According to LAK on r2SCAN geometries, crystalline InGaZnO4 (R3m) containing 4.9×10²⁰ cm⁻³ of substitutional Hf on 4% of the Zn positions (Ga and Zn on separate crystal planes, periodically arranged neutral dopants, cell fixed to the undoped r2SCAN one, spin-orbit interaction omitted) (remark: not checked against measurements) has a penetration of the Fermi level into the conduction band of 1.091 eV.
According to r2SCAN molecular dynamics, one impact of a neutral 50 eV Ar atom on bare α-quartz SiO2(0001) with a siloxane-bridged termination (at normal incidence, lateral offsets 1.66 Å from O at the top and 1.59 Å from O 0.2 Å down from the top, surface at 0 K) (remark: one trajectory, not a mean) has a max. Ar depth relative to the highest host atom (positive below, negative above) of 4.46 Å, a projectile–O distance of closest approach of 1.64 Å and a projectile–Si distance of closest approach of 1.70 Å.
At the HSE06 ΔSCF on r2SCAN+rVV10 geometries level, a Cl atom (bonded to Al; Cl-Al 2.07 Å) of intact adsorbed AlCl3 on silicon (100) surface in the 2×1 reconstruction with one fluorine atom bonded to each dimer atom (adsorption density 0.85 nm⁻²) (remark: not checked against measurements; at best metastable, as a reacted form is lower) shows a Cl 2p3/2 BE shift (reference: Cl attached to Al in AlCl3 vapor) of -1.27 eV.
At the PBEsol on HSE06 geometries level, silver replacing zinc neighboring a zinc monovacancy in B4 zinc(II) oxide (+1 charge state, S = 1, near-C1 symmetry) (remark: the ground state is unsure) shows a N↑ − N↓ summed over all Ag atoms of 0.00 electrons, a N↑ − N↓ summed over all O atoms of 1.72 electrons and a N↑ − N↓ summed over all Zn atoms of 0.28 electrons.
At the HISS level, oxygen vacancy (V_O) close to the interface between amorphous La2O3 and amorphous SiO2 (a-SiO2 side of interface 1, d = 0.3 Å) (remark: one site in one model; the same calculation in HSE06 missed its lab check) shows a trap energy ET − EV for the +2/0 transition, with respect to the a-La2O3 valence band of 2.94 eV.
According to r2SCAN+rVV10, an In atom (in C2H6In; bonded to 2 C, and to 2 O of the surface) of the adsorbed product of the step O-H* + InMe3 → O-InMe2* + CH4 on hydroxylated cubic bixbyite In2O3(111) (3.4 bridging OH/nm²) (adsorption density 0.56 nm⁻²) (remark: the product may have lower forms) has a shortest In–C bond length of 2.14 Å, a length of the longest indium–carbon bond of 2.17 Å, a shortest In(adsorbate)–O(surface) bond length of 2.15 Å, a distance from In to the farthest surface O atom bonded to it of 2.20 Å and a height along the surface normal, measured from the adsorbate-free slab's topmost heavy atom of 1.6 Å.
At the r2SCAN+rVV10//rev-vdW-DF2 level, the dissociation of adsorbed MoOCl into adsorbed MoO and Cl on Mo/Si-terminated tetragonal MoSi2(110) (remark: the same calculation in rev-vdW-DF2 missed its lab check) shows a forward barrier Ea,fwd, referenced to the adsorbed reactant of 2.00 eV.
At the PBEsol on HSE06 geometries level, silicon replacing aluminum neighboring yttrium replacing aluminum in wurtzite aluminum nitride (charge 0, spin 1/2, about C1 symmetry, nucleus: N with 1 Si at 1.82 Å and 3 Al at 1.90 to 1.93 Å, 1.82 Å from the atom with the most spin) shows a ¹⁴N isotropic hyperfine coupling constant of 37.5 MHz, a ¹⁴N anisotropic hyperfine constant b (A∥ = a + 2b) of 1.35 MHz, a ¹⁴N NQCC of 1.02 MHz and a local spin population from Voronoi analysis of 0.056 electrons.
At the HSE level, iron replacing gallium neighboring hafnium replacing gallium in β-gallium(III) oxide (charge +1, spin 5/2, on the Ga site with 6 O at a mean 2.00 Å and the Ga site with 6 O at a mean 2.00 Å, about C1 symmetry, nucleus: O with 3 Ga at 1.87 to 2.09 Å and 1 Fe at 2.05 Å, 2.05 Å from the atom with the most spin) shows an atomic p spin population ρp (PAW sphere) of 0.071 electrons.
According to r²SCAN, SiC (silicon carbide) (F-43m, cubic) (under uniaxial tension along [210], all other stress components relaxed) has a deformation energy ΔE at 1% strain in tension of 1.4 meV atom⁻¹, a deformation energy ΔE at 2.5% strain in tension of 8.4 meV atom⁻¹, a deformation energy ΔE at 5% strain in tension of 33.1 meV atom⁻¹, a deformation energy ΔE at 7.5% strain in tension of 72.6 meV atom⁻¹, a deformation energy ΔE at 10% strain in tension of 125.4 meV atom⁻¹ and a deformation energy ΔE at 12.5% strain in tension of 189.4 meV atom⁻¹.
At the HSE06 on r2SCAN+rVV10 geometries level, sphalerite-structure Zn0.67Mg0.33O:Be (4.17 at.% of cations) (relaxed lattice parameters and positions (zero stress), one Zn30Mg16Be2O48 SQS, no configurational averaging) (remark: not checked against measurements) shows a ΔE relative to wurtzite of 29.9 meV per formula unit.
At the r2SCAN+rVV10 level, a short-circuited W(110)/ZrO2(001)/W(110) capacitor with a polar Pca2_1 film (8 cation planes thick, bcc W strained to fit the film, abrupt single-domain model, polarization counted from cubic fluorite, with 1 O added for each outermost cation at its top interface, at the bottom electrode) (remark: this method missed its lab check; includes any change in the interface's bonding) shows an electron barrier change ΔΦn upon polarization switching (away from the electrode minus toward it) of -0.43 eV and an effective screening length of -0.036 Å.
At the HSE level, tungsten replacing indium neighboring a gallium monovacancy in InGaZnO4 (IGZO) (P2/m, monoclinic) (ordered-cation cell, In site, coordination number 6 (O), d_avg = 2.19 Å, M = 1 μB (q = +1), M = 0 μB (q = 0), metastable at q = +1) (remark: the same atoms are lower as another defect; such energies were too low in their lab check) shows a vertical PL energy, conduction band electron captured by the defect at q = +1 of 0.97 eV, a vertical defect-to-conduction-band transition energy, initial charge 0 of 2.92 eV, a classical (Franck-Condon) emission energy for radiative hole capture at charge 0 of 0.10 eV and an E_abs for hole photoemission to the valence band from q = +1 (vertical) of 2.05 eV.
According to LAK on r2SCAN geometries, an O atom (bonded to 1 Ga and 3 Zn at 1.90 to 2.03 Å) in a-Ga-Zn-O (cation ratio Ga:Zn = 1:1) (pristine, quenched model 7) (remark: such values missed their lab check; a learned potential made the glass) has a ¹⁷O NMR quadrupolar coupling parameter C_Q of -2.51 MHz.
At the rev-vdW-DF2 level, the reaction MoO2(acac)2* → MoO2(CH3C(O)CC(CH3)O)(acac)* + H* on Mo(110) precovered with 3.4 C2H5 per nm² (1.75 nm² cell, acac: acetylacetonate) shows a length of the breaking C-H bond in the transition state of 1.56 Å, a magnitude of the imaginary frequency at the transition state in the rigid-slab approximation of 1115 1/cm, a net atomic Bader charges summed over the adsorbate in the transition state of -3.13 e and a ZPE correction to the forward barrier of -0.17 eV.
According to PBE0-D3(BJ)//ωB97X-D3(BJ), gaseous VCpF (name: (cyclopentadienyl)fluorovanadium) (remark: not checked against measurements; a ground state's spin is unsure; the ion is at best metastable; a dipole-bound anion wouldn't show in this basis) has an AEA of -0.03 eV.
At the r²SCAN level, an O atom (bonded to 4 Zn; 2.64 Å from the defect) at interstitial H (charge -1; as H on metal; nearest metals Zn at 1.7 Å, Ga at 1.7 Å, Zn at 2.5 Å, Zn at 2.9 Å and Zn at 3.1 Å) in amorphous InGaZnO_x (In/Ga/Zn molar ratio 1/3/6) (remark: not checked against measurements; a learned potential made the glass; usually not the lowest form at this charge; without the cell's charged background, about 0.2 eV higher per unit of positive charge; with the core hole its sign may differ) shows an initial-state ΔBE(O 1s) vs. the O mean in the defect-free film of -0.35 eV and an initial-state oxygen 1s core-electron binding energy minus that of the same atom without the defect of -0.42 eV.
According to r2SCAN+rVV10//rev-vdW-DF2, the reaction AlH(CH3)2* + CuCl* → AlH(CH3)2Cl* + Cu* on Al/Cu-terminated η2-CuAl(001) (axes b < c < a) (remark: this method puts whole depositions too far uphill) has a surface reaction energy ΔE, each adsorbate in its own cell of 0.56 eV.
According to DD-PBE0 on HSE06 geometries, magnesium replacing hafnium neighboring silicon replacing hafnium in ordered Hf0.5Zr0.5O2 (Pc, monoclinic) (polar orthorhombic phase, Hf and Zr in alternate (001) planes, charge -1, spin 1/2, about C1 symmetry, nucleus: Zr with 7 O at 2.10 to 2.22 Å, 2.15 Å from the atom with the most spin) (remark: this charge is never the stable one; the isotropic part lacks core polarization) has a ⁹¹Zr dipolar hyperfine term T (A∥ = a_iso + 2T) of -0.53 MHz.
According to PBEsol ΔSCF on r2SCAN+rVV10 geometries, a surface Ta atom (bonded to 4 N, and to O of the adsorbate; 0.1 Å below the adsorbate-free surface's top heavy atom) beside adsorbed atomic O on clean, distorted cubic TaN(100) surface (adsorption density 0.65 nm⁻²) (remark: its lab check passed, but had no case like this; the thin slab distorts; the surface is metastable, as it has a lower form; a lower magnetic state wasn't used; the slab is probably too thin, so it may be 0.4 eV off; a bond of the surface opens) has a binding energy offset of the tantalum 4f7/2 photoemission peak from the substrate's own peak of -0.03 eV.
At the r2SCAN-D4/SMD//B3LYP-D4 level, HF2⁻ attack on the Si-O bond of the SiF3-OAl(OH)3⁻ cluster, a model of Al silicate, in water (1 M etchant, 3 more waters treated explicitly, associative channel) (remark: this method missed its lab check; the change with temperature is unreliable; continuum solvation is poor at so high a charge; another path, with a much lower barrier, may be taken instead; the metal has fewer neighbors than in many solids, so may react far more easily than its film; the metal may hold too few waters; forms with a further bridge, which can be much lower, were left out) shows a log10 of the Eyring rate constant per bond (s⁻¹) at 80 °C and 1 M etchant of 7.5.
At the DD-RSH-CAM level, iridium replacing hafnium in o-hafnia (Pca21, orthorhombic) shows a nearest-neighbour distance dNN of Ir (neighbour: O), charge -5 of 2.04 Å and an Ir off-site displacement, q = -5 of 1.28 Å.
At the HSE level, iron replacing yttrium in cubic yttria (Ia-3, cubic) (charge 0, spin 5/2, on the Y site with 6 O at a mean 2.28 Å, about S6 symmetry, nucleus: Y with 6 O at 2.24 to 2.34 Å, 3.97 Å from the atom with the most spin, mean of 6 alike) (remark: hardly checked against measurements for such a metal; the isotropic part lacks core polarization) shows an yttrium-89 principal hyperfine coupling closest to zero of -0.35 MHz, a ⁸⁹Y principal hyperfine coupling constant (intermediate in magnitude) of -0.41 MHz and a largest-magnitude principal value of the ⁸⁹Y hyperfine tensor of -0.71 MHz.
At the rev-vdW-DF2 level, the reaction SiH3Cl* → SiH3* + Cl* on Ni-terminated δ-Ni2Si(100) (axes b < a < c) precovered with 5.7 Cl per nm² (surface cell area 1.05 nm²) (remark: not checked against measurements; the layer rearranges into a higher form than its reference, and a lower one may exist) shows a surface reaction energy ΔE, each adsorbate in its own cell of -0.09 eV.
At the rev-vdW-DF2 level, solid Pb(C9H10NS2)2 (C9H10NS2 has SMILES CN(Cc1ccccc1)C(=S)[S-]) (molecular crystal, sp. gr. P2/c, Z(primitive) = 2) shows a lowest optic mode frequency at the Brillouin-zone centre of 19 1/cm.
According to PBEsol with a finer k-mesh on r2SCAN+rVV10 geometries, a shorted capacitor of polar (Pca21) Hf0.5Zr0.5O2 (001) between Cr(110) electrodes (8 cation planes thick, ordered alloy, bcc Cr strained to fit the film, abrupt single-domain model, polarization counted from cubic fluorite, polarized from bottom to top, with one O moved from the film's outermost layer into the electrode at the bottom interface, one per 79 Å², neutral cell) (remark: the same calculation in r2SCAN+rVV10 missed its lab check; the electrode is strained by up to 5.4%) has a film-to-electrode O transfer energy ΔE of 2.79 eV.
According to PW6B95-D3(BJ) on a saddle from the learned potential OrbMol-v2, the protolytic elimination of HBr from W(NH2)Br4 + NH3 to form W(NH2)2Br3 in the gas phase (remark: not checked against measurements; DFT didn't confirm this saddle; strong spin-orbit coupling is left out) has a TS electronic energy relative to isolated reactants (doublet surface) of 38.8 kJ/mol.
According to G0W0@ωB97X-D3(BJ)//ωB97X-D3(BJ), gaseous V(SH)3 (name: tris(sulfanyl)vanadium) (remark: not checked against measurements) has a binding energy of the occupied level numbered 13 from the HOMO, degenerate sets counted once of 11.6 eV, a binding energy of the occupied level numbered 14 from the HOMO, degenerate sets counted once of 14.1 eV, a binding energy of the occupied level numbered 15 from the HOMO, degenerate sets counted once of 14.3 eV, a binding energy of the occupied level numbered 16 from the HOMO, degenerate sets counted once of 22.1 eV and a binding energy of the occupied level numbered 17 from the HOMO, degenerate sets counted once of 22.4 eV.
According to binary-encounter-Bethe (BEB) theory on G0W0 levels//ωB97X-D3(BJ), gaseous GaH2Et (name: ethyldihydridogallium) (remark: not checked against measurements) has an electron energy at the peak of the ionisation cross section of 72 eV.
According to r2SCAN+rVV10//rev-vdW-DF2, the reaction Co(tmeda)Cl2* → Co(tmeda)Cl* + Cl* on Si-terminated CoSi2(111) precovered with 6.1 I per nm² (1.49 nm² cell, tmeda: tetramethylethylenediamine) (remark: the same calculation in rev-vdW-DF2 missed its lab check on clean surfaces' barriers; the layer rearranges into a higher form than its reference, and a lower one may exist; the search may have missed a lower arrangement of the layer; any barrier to entering the layer is left out; no saddle, and the path may rise further) has a highest energy on the proposed pathway, relative to the vapor-phase reactant of 0.01 eV.
According to r2SCAN on HSE06 geometries, nitrogen replacing oxygen neighboring copper in an interstitial position in α-aluminum oxide (charge +1, spin 1/2, about C1 symmetry, nucleus: Cu with 1 N at 1.90 Å, 5 O at 1.96 to 2.05 Å and 2 Al at 2.22 to 2.25 Å, part of the defect and with the most spin) (remark: transition-metal guests' couplings missed their lab check; the orbital term is left out, and may be large) has a dipolar ⁶³Cu hyperfine coupling A_dip (A∥ = A_iso + 2A_dip) of 234 MHz.
At the r²SCAN level, arsenic replacing germanium neighboring antimony replacing germanium in argutite (germania) (defect charge of 0) (remark: such values missed their lab check) shows an initial-state chemical shift of the O 1s binding energy with respect to the defect-free host, averaged over 2 atoms located 1.4 Å from the center of the defect of -0.37 eV, an oxygen 1s initial-state chemical shift in binding energy, referenced to the perfect lattice and averaged over the 2 atoms in the lower-valued of 2 distinct sets lying 2.5 Å from the centre of the defect of -0.28 eV, an O 1s BE(defective) − BE(pristine), initial state only, 2-atom mean for the higher-valued of 2 kinds of site at 2.5 Å from the defect centre of 0.33 eV, an initial-state chemical shift of the O 1s binding energy with respect to the defect-free host, averaged over 2 atoms located 3.2 Å from the center of the defect of -0.07 eV, an initial-state chemical shift of the O 1s binding energy with respect to the defect-free host, averaged over 2 atoms located 3.3 Å from the center of the defect of 0.35 eV and an initial-state chemical shift of the O 1s binding energy with respect to the defect-free host, averaged over 2 atoms located 3.6 Å from the center of the defect of -0.01 eV.